DFT results

Q: What does r²SCAN+rVV10 give for a rearranged form of fluorinated rutile TiO2(110), with terminal F and bridging F, after replacing 5.2 O per nm² by 2 F each (1.15 nm² cell) (remark: a rebuilt layer, which a real surface needn't reach; from a provisional projection; sensitive to the slab's thickness)?
A: The mean ICOHP of the intact back bonds to F, O before the modification (lifted surface Ti bonded to 2 F of the added atoms) is -3.89 eV and the mean ICOHP of the intact back bonds to F, O after the modification (lifted surface Ti bonded to 2 F of the added atoms) is -3.42 eV.